Task: estimate the optB88-vdW result for monoclinic Mg2Cu4SiGeS6Se2 in Cm, monoclinic (remark: doubtful: it includes the strain energy of another functional's geometry).
Answer: mixing enthalpy with respect to Cm MgCu2SiS3Se and Cm MgCu2GeS3Se 1.040 meV atom⁻¹